Calculated properties

Within PBEsol, Pb2 Se1 Te1 in R-3m is found to have a single-crystal elastic constant C33 of 69.53 GPa, a single-crystal elastic constant C44 of 46.59 GPa, a Poisson's ratio (Voigt–Reuss–Hill average) of 0.257, a speed of sound (longitudinal, polycrystalline) of 3.227 km s⁻¹, a vt (polycrystal) of 1.845 km s⁻¹ and a ΘD (elastic) of 194.7 K.